Relaxed structures from a DFT study of the aqueous cleavage of the Sc-O bond of Sc(OH)F(H2O)-OSc(OH)2(H2O) (a cluster model of Sc2O3) by HF with H3O⁺; 3 further explicit waters, its parts already together

They can include metastable forms and fragments. Learned potentials proposed many of the starting structures.

An intermediate (2 F, 17 H, 10 O and 2 Sc atoms, charge +1, singlet), relaxed in B3LYP-D4 in a continuum of water:
31
pbc="F F F"
O -0.734 2.151 0.611
Sc 0.727 1.207 -0.338
O 1.676 2.854 -1.4
O 2.444 -0.153 -0.914
O 0.151 -0.543 0.954
Sc -2.06 -1.579 0.774
O -1.055 -3.027 -0.23
O -2.363 -0.559 -1.176
F -1.623 -2.167 2.579
F -3.893 -2.183 0.723
O 1.481 -2.56 -0.029
O -0.234 0.655 -1.981
O -2.531 0.481 1.505
O 2.2 1.72 1.259
H -1.048 3.041 0.397
H 1.278 3.243 -2.196
H 2.744 -0.094 -1.835
H -1.876 1.188 1.19
H 0.531 -2.889 -0.19
H 0.247 -0.321 1.896
H -3.09 0.08 -1.214
H 1.933 -3.232 0.502
H -2.611 0.591 2.465
H 0.765 -1.321 0.785
H 2.151 3.568 -0.943
H -1.549 -0.084 -1.556
H 0.207 0.202 -2.713
H 2.088 2.521 1.796
H 2.256 -1.108 -0.745
H 3.154 1.607 1.127
H -1.366 -3.289 -1.107

The products' complex (2 F, 17 H, 10 O and 2 Sc atoms, charge +1, singlet), relaxed in B3LYP-D4 in a continuum of water:
31
pbc="F F F"
O -0.139 1.728 0.623
Sc 1.39 0.914 -0.404
O 1.749 2.852 -1.522
O 3.33 0.354 -1.437
O 1.456 -0.823 0.608
Sc -2.672 -1.496 0.233
O -0.627 -2.26 0.332
O -2.056 -0.475 -1.545
F -3.193 -3.181 -0.566
F -4.391 -0.604 0.155
O -3.144 -2.402 2.222
O 0.317 0.247 -1.978
O -1.838 0.063 1.535
O 2.843 1.914 1.023
H -0.535 2.571 0.362
H 2.518 3.403 -1.306
H 3.896 -0.32 -1.029
H -2.44 0.532 2.131
H -3.282 -3.361 2.29
H 1.865 -0.9 1.482
H -2.639 0.196 -1.93
H -2.616 -2.15 2.997
H -1.173 0.762 1.17
H 0.222 -1.692 0.465
H 1.684 2.851 -2.49
H -1.074 -0.187 -1.746
H 0.727 -0.232 -2.711
H 3.741 1.557 1.114
H 3.929 1.045 -1.764
H 2.536 2.098 1.925
H -0.382 -3.003 -0.24

The products' complex (2 F, 17 H, 10 O and 2 Sc atoms, charge +1, singlet), relaxed in B3LYP-D4 in a continuum of water:
31
pbc="F F F"
O -1.374 1.073 -0.63
Sc -1.579 -0.616 0.443
O 3.46 2.747 -0.824
O -0.489 -1.821 -0.754
O -0.135 -0.215 1.787
Sc 2.797 0.621 -1.019
O 0.871 1.278 -1.817
O -2.272 -2.438 1.605
F 3.475 0.695 -2.831
F 4.393 -0.067 -0.161
O 1.842 1.115 0.891
O -3.114 0.343 1.814
O 1.969 -1.354 -1.026
O -3.458 -1.129 -0.716
H -1.718 1.923 -0.324
H 3.448 3.175 0.047
H -0.873 -2.252 -1.531
H 0.951 -1.562 -0.932
H -0.039 1.218 -1.337
H 0.114 -0.852 2.471
H -1.664 -3.19 1.684
H 2.402 1.378 1.636
H 2.452 -2.065 -0.58
H 1.06 0.565 1.279
H 4.286 3.027 -1.25
H -2.815 1.062 2.393
H -2.658 -2.312 2.486
H -3.961 -0.415 -1.139
H -3.956 0.641 1.435
H -4.116 -1.735 -0.341
H 0.699 1.163 -2.763

The reactants' complex (2 F, 17 H, 10 O and 2 Sc atoms, charge +1, singlet), relaxed in B3LYP-D4 in a continuum of water:
31
pbc="F F F"
O 0.989 -0.687 1.569
Sc 1.933 -0.153 -0.412
O 3.721 -0.818 0.73
O 1.273 -2.213 -0.803
O 0.076 0.456 -1.123
Sc -1.846 -0.162 -0.62
O -3.917 -0.557 0.139
O 3.06 0.107 -1.949
F -2.45 -0.916 -2.294
F 0.32 1.751 2.285
O -2.642 1.776 -1.48
O 2.093 1.831 0.493
O -1.073 -1.814 0.272
O -1.855 1.077 1.198
H 0.709 0.156 2.013
H 3.633 -1.336 1.547
H 1.279 -2.498 -1.73
H 0.1 1.261 -1.663
H -4.448 -1.266 -0.257
H 3.971 -0.017 -2.24
H 0.148 -1.165 1.344
H -2.698 1.883 -2.443
H 2.953 2.12 0.837
H -2.332 2.627 -1.132
H 4.518 -1.139 0.281
H -1.632 -2.534 0.596
H 1.419 1.935 1.244
H -2.533 1.753 1.346
H 0.317 -2.267 -0.483
H -1.001 1.401 1.639
H -4.084 -0.594 1.094
